First-principles data

According to r2SCAN+rVV10, rhombohedral Tl3TaSe3S (space group R3m) has a theoretical min. direct gap (incl. SOC) of 2.06 eV.
According to r2SCAN+rVV10, Sr5Bi3N (space group I4/mcm) has a theoretical min. direct gap (incl. SOC) of 0.72 eV.
According to r2SCAN+rVV10, Cs2KTlAs2 (space group Ibam) has a theoretical min. direct gap (incl. SOC) of 0.87 eV.
At the r2SCAN+rVV10 level, monoclinic H2TeCl6 (space group C2/c) shows a theoretical min. direct gap (incl. SOC) of 2.96 eV.